Computed values

When orthorhombic Y3Si2 in Immm is calculated with r2SCAN, the CIE L* is 73, the CIELAB a* is 1, the CIELAB b* (+ yellow, − blue) is 1 and the CIELAB chroma is 1.
We ran r2SCAN on tetragonal SrLa2YRu in P4/mmm and found that its average QTAIM atomic volume of Sr is 28.8 Å³, its average QTAIM atomic volume of La is 36.3 Å³, its average QTAIM atomic volume of Y is 36.9 Å³ and its average QTAIM atomic volume of Ru is 40.0 Å³.